DFT results

According to r²SCAN+rVV10, the reaction Al-O + HF → Al-F + H-O of one molecule with one Al-O bond in amorphous phase of Al2O3 (for cleavage of one 1.88 Å bond selected for a low transition-state energy, where the attacked Al has 5 O neighbors and the departing O has 3 Al neighbors, with angles of 94° and 131° to the bond at that O) (remark: this method missed its lab check on reaction energies; a learned potential made the glass; other bonds change too; the search is unsure in glasses with a metal) has a reaction energy (from the free gas and the empty glass, negative if favourable) of -1.02 eV.

According to HSE06 on r²SCAN+rVV10 geometries, zinc blende AlN with Ga on 33.3% of the cation sites (stress-free, one quasi-random Al32Ga16N48 cell) (remark: this method missed its lab check) has a calculated band gap (counting any defect levels) of 4.51 eV.

At the PBE0-D3(BJ)//ωB97X-D3(BJ) level, the dissociation of an isolated SiH2ClBr molecule into SiHClBr and H⁻ upon capture of a free electron (remark: not checked against measurements) shows a thermochemical threshold energy at 0 K of 3.04 eV.

According to r²SCAN+rVV10//rev-vdW-DF2, RhO(CH2CHCHCH2)(ads) → Rh(CH2CHCHCH2)(ads) + O(ads) on the Rh(111) surface (remark: the same calculation in rev-vdW-DF2 missed its lab check; the saddle has no imaginary mode on a rigid slab; DFT didn't follow the whole path; the slab's lower magnetic state isn't used) has an activation barrier from the adsorbed reactant of 0.03 eV.

According to r2SCAN meta-GGA, a Zn atom (bonded to 4 O; to 5 O without the defect; 3.48 Å from the defect) at an O vacancy (charge 0; the missing O was bonded to 2 In and 2 Zn; nearest metals Zn at 1.7 Å, In at 1.8 Å, In at 2.1 Å, Zn at 2.9 Å and Zn at 3.5 Å) in amorphous oxide of In and Zn in the atomic ratio 1:2 (remark: such values missed their lab check; a learned potential made the glass; it may ionize in a larger cell) has a quadrupole coupling C_Q of ⁶⁷Zn of -17.4 MHz and a field-gradient asymmetry η of 0.24.

At the transition-state theory on r²SCAN+rVV10 level, tricarbonyl(trimethylenemethane)ruthenium adsorbed on a full inhibitor layer of HCOOH (bound by HCOOH → CHO2* + ½ H2; 7.6 per nm²), less one molecule per cell, on clean (0001) surface of ruthenium (supercell area 1.57 nm², p_gas = 10 Pa) (remark: not checked against measurements; the inhibitors move aside, over an unknown barrier; with estimated vibrations) shows a log10 of the equilibrium fractional coverage by the intact molecule, ignoring reactions (250 °C) of -5.7.

At the r²SCAN-D4//ωB97X-D3(BJ) level, the gas-phase dissociative ionization e⁻ + V(O)Me3 → V(O)Me2 + CH3⁺ + 2 e⁻ (remark: not checked against measurements) shows a thermochemical threshold energy at 0 K of 12.65 eV.

At the LAK on r²SCAN geometries level, SnO2 (P42/mnm) with Cl on 3.12% of the O sites (1.7×10²¹ cm⁻³) (periodic array of neutral dopants, at the undoped r2SCAN lattice, site symmetry mm2, no spin-orbit coupling) (remark: not checked against measurements; another form is close in energy, and other methods may prefer it) shows a number of free electrons per dopant of 1.